Calculated properties

Within r²SCAN+rVV10, monoclinic (P21/c) HfO2 with N on 1.56% of the anion sites and F on 1.56% of the anion sites (stress-free, Hf32O62NF cell) (remark: not checked against measurements) is found to have an average high-frequency dielectric constant ε$_∞$ of 4.59.
Within r²SCAN+rVV10, La-doped tetragonal (P42/nmc) ZrO$_2$ with La on 12.5% of cation sites and compensating vacancies on 3.12% of O sites (stress-free, one quasi-random Zr28La4O62 cell) (remark: not checked against measurements) is found to have an average high-frequency dielectric constant ε$_∞$ of 5.00.
tetragonal P42/nmc HfO$_2$ with Ga and Nb substituting 12.5% and 12.5% of the cations, respectively (stress-free, one quasi-random Hf24Ga4Nb4O64 cell) was studied in DFT (r2SCAN) (remark: not checked against measurements; the tetragonal cell is distorted, and is tetragonal only on average; the cell is held, and may deform if free), where its average high-frequency dielectric constant ε$_∞$ equals 4.78.
Within r²SCAN+rVV10, t-Hf$_{0.5}$Zr$_{0.5}$O$_2$ (space group P42/nmc) with uncompensated vacancies on 1.56% of the O sublattice (stress-free, one quasi-random Hf16Zr16O63 cell) (remark: not checked against measurements) is found to have an average high-frequency dielectric constant ε$_∞$ of 5.12.
Within r²SCAN+rVV10, polar orthorhombic HfO$_2$ (space group 29) with cation-site Be at 6.25% and compensating O vacancies on 3.12% of the O sublattice (stress-free, one quasi-random Hf30Be2O62 cell) (remark: not checked against measurements) is found to have an average high-frequency dielectric constant ε$_∞$ of 4.57.
Within DFT (r2SCAN), Lu/Nb co-substituted HfO$_2$ (monoclinic, P21/c) with cation fractions of 3.12% and 3.12%, respectively (stress-free, one quasi-random Hf30LuNbO64 cell) (remark: not checked against measurements) is found to have an average high-frequency dielectric constant ε$_∞$ of 4.59.
Within hybrid DFT (HSE06), monoclinic (P21/c) HfO2 with Dy on 6.25% of the cation sites and compensating vacancies on 1.56% of the O sites (stress-free, one quasi-random Hf30Dy2O63 cell) (remark: not checked against measurements) is found to have an average high-frequency dielectric constant ε$_∞$ of 4.20.
monoclinic Hf$_{0.5}$Zr$_{0.5}$O$_2$ of space group P21/c doped with Y (3.12% of cation sites) and Ga (3.12% of cation sites), compensated by vacancies on 1.56% of O sites (stress-free, one quasi-random Hf15Zr15YGaO63 cell) was studied in r²SCAN+rVV10 (remark: not checked against measurements), where its average high-frequency dielectric constant ε$_∞$ equals 4.66.